Calculated properties

When CoPtSnU2 (Pmc21) is calculated with DFT-PBEsol, the mean Pt–neighbor distance (9 nearest neighbors) is 2.890 Å.